First-principles data

| Crystal | Space group | Case | Theory | Remark | Result |
|---|---|---|---|---|---|
| Ni2Zn3Sn2 | P63/mmc | neutral Ni vacancy (8-fold site), 42-atom cell | PBEsol | - | density of states within about 0.4 eV of the Fermi level 0.308 states/eV per atom |
| zirconium vanadium sulfide ZrVS4 | Pc | (010) surface, d_slab = 6.0 Å | BLYP | - | ionization energy 5.4 eV |
| AuAg2In | I-4m2 | (100) surface, 8.3 Å film | PBEsol | doubtful | density of states within about 0.2 eV of the Fermi level 0.334 states/eV per atom |
| Ca2Pt3Zn intermetallic | R-3m | neutral missing Ca atom, 24-atom host supercell | r2SCAN+SOC | - | density of states within about 0.4 eV of the Fermi level 0.391 states/eV per atom |
| Fe7Ir intermetallic | P4/mmm | - | r2SCAN+rVV10 | - | density of states within about 0.4 eV of the Fermi level 0.652 states/eV per atom; spin polarisation near the Fermi level -39.37 %; largest spin moment on one atom 2.893 μB |
| PtGe2 | Fm-3m | (311) surface, 9.0 Å film | optB88-vdW | - | surface energy 0.9 J/m2 |
| TiAl5 intermetallic | C2/m | (010) surface, d_slab = 12.8 Å | v2-sregTM | - | work function 4.0 eV |
| PdAgSn4 intermetallic | P4/mmm | (101) surface, d_slab = 11.4 Å | PBEsol | - | surface energy 0.6 J/m2 |
| lithium hexafluorostannate (Li2SnF6) | P321 | - | r2SCAN+D3(BJ) | - | energy of formation -3.0 eV/atom |
| Y3PdIn2Al3 intermetallic | P31m | neutral B interstitial, 27-atom host supercell | PBEsol | - | density of states within about 0.4 eV of the Fermi level 0.379 states/eV per atom |
| wurtz-stannite Cu2MnSiSe4 | - | Pd incorporated on the Cu sublattice, 1 out of 8 | rVV10+U | - | net spin moment of the cell 19 μB; largest spin moment on one atom 4.521 μB |
| ScTi3In3 intermetallic | P6_3/m | (10-11) surface, d_slab = 7.8 Å | r2SCAN+D3(BJ)-ATM | - | density of states within about 0.2 eV of the Fermi level 1.047 states/eV per atom |